Calculated properties

GGA-PBEsol run on MnAg2MgO4 in No. 10 finished: largest spin moment on one atom = 2.741 μB
GGA-PBEsol run on AlGaFe in No. 107, neutral antisite aluminum on the iron sublattice, 27-atom cell, from the pure elements (remark: doubtful) finished: formation energy = 1.71 eV
GGA-PBEsol run on Mg2Pd3Sn3 in P63/mcm, (11-20) surface, 7.9 Å film finished: surface energy = 1.22 J/m²
GGA-PBEsol run on VBaF6 in No. 166, (11-20) face, 7.4 Å film finished: work function = 5.49 eV
WC run on CoCu3 in C2/m finished: net magnetic moment = 0.38 μB per atom
AM05 run on AgCo2S4 in No. 141, lead-for-silver substitution, 1 in 4 finished: density of states within about 0.4 eV of the Fermi level = 0.402 states/eV per atom
AM05 run on Ru3Sr2O8 in No. 12 finished: net magnetic moment = 0.09 μB per atom
r²SCAN run on Ti4Ba3O9 in No. 166, neutral barium vacancy (9-fold site), 32-atom cell, from the pure elements finished: formation energy = 1.52 eV
GGA-PBEsol run on Pd4GaAl3 in R3, neutral N interstitial, 32-atom cell finished: density of states within about 0.4 eV of the Fermi level = 0.232 states/eV per atom
r²SCAN run on SnGa3Ag12 in No. 123, lead-for-gallium substitution (site 2 of 2), 1 in 6 finished: density of states within about 0.4 eV of the Fermi level = 0.299 states/eV per atom
r2SCAN+D3(BJ) run on HfBr2I2 in P-1, Te substituting for I, 1 in 12 finished: net spin moment of the cell = 1 μB, largest spin moment on one atom = 0.534 μB
GGA-PBEsol run on SrAg2Te2 in I4/mmm, (100) surface, 6.3 Å film finished: calculated band gap = 0.00 eV
HISS run on Sn2MoO6 in No. 136 finished: net magnetic moment = 0.22 μB per atom
PBEsol+U run on NiSrF6 in No. 166, (11-20) face, 7.1 Å film finished: electron affinity = 7.30 eV
GGA-PBEsol run on TiPdZn2 in F-43m finished: calculated band gap = 0.00 eV
rMS-RPBEl run on hP12-tungsten diboride, gold-for-tungsten substitution, 6.25% Au finished: density of states within about 0.4 eV of the Fermi level = 0.263 states/eV per atom
GGA-PBEsol run on Pd2Co in No. 71, (010) face, 9.2 Å film finished: work function = 4.94 eV
LDA run on Sn3Pt2 in No. 194, rhodium-for-tin substitution (6-fold site), 16.7% Rh finished: density of states within about 0.4 eV of the Fermi level = 0.509 states/eV per atom
SevenNet-0 (machine-learned potential) run on Sc6AsS5 in C2/m, (010) surface, 11.0 Å film finished: surface energy = 0.87 J/m²
GGA-PBEsol run on Mo2WNb in No. 216 finished: density of states within about 0.2 eV of the Fermi level = 0.431 states/eV per atom, mean Fermi velocity = 7.406 10⁵ m/s, shear modulus (Hill average) = 116.0 GPa, Young's modulus (Hill average) = 303.8 GPa, elastic constant C11 = 466.4 GPa, elastic constant C12 = 165.0 GPa
GGA-PBEsol run on In2Sc3Y3N8 in No. 10, neutral nitrogen vacancy (next to 1 In, 2 Sc and 3 Y), 32-atom cell, from the pure elements finished: formation energy = 3.05 eV
v2-sregTM run on CaGe2P2 in No. 166, neutral interstitial argon atom, 35-atom cell finished: density of states within about 0.4 eV of the Fermi level = 0.131 states/eV per atom
r²SCAN run on Cu4Ca2GeAs3 in No. 115, neutral arsenic vacancy (5-fold site), 30-atom cell finished: density of states within about 0.4 eV of the Fermi level = 0.294 states/eV per atom
MS0 run on Y4SbAsSe2 in No. 10, tin-for-antimony substitution, 1 in 4 (remark: doubtful: it includes the strain energy of another functional's geometry) finished: substitution energy = 0.67 eV